Computed values

A Ga atom (bonded to 4 O at 1.82 to 1.86 Å) in non-crystalline Ga-Zn oxide of metal composition Ga:Zn = 5:1 (pristine, quenched model 4) was studied in LAK on r2SCAN geometries (remark: such values missed their lab check; a learned potential made the glass), where its quadrupole coupling C_Q of ⁷¹Ga equals -13.0 MHz.